Task: estimate the r²SCAN+U result for BaSr2Mn2Si4O14 [C2, no. 5].
Answer: magnetisation μ0M 0.32 T

Q: What does r²SCAN+rVV10 give for C8H13ClN4O3 [C2, no. 5]?
A: The electron effective mass is 21.00 m_e.